Simulation summary

orthorhombic HfZr₂N [Immm], point defect V_Hf⁰, 36-atom supercell, referenced to the pure elements; SevenNet-l3i5 (machine-learned potential); E_form: 2.54 eV
tetragonal Pd₃AuZn₄(110) [P4/mmm], 6.1 Å thick film; r2SCAN; electron work function: 4.58 eV
monoclinic Ta₃V₃O₁₃ [Cm], point defect S_O (site 12 of 13), on 1 of 26 sublattice sites; HSE06; total magnetization of the cell: 8 μB; largest single-site spin moment (m_max): 1.607 μB
Cs2LiCrBr6 [P-3m1], (10-10) surface, 19.3 Å film; r2SCAN; CBM depth below vacuum: 3.67 eV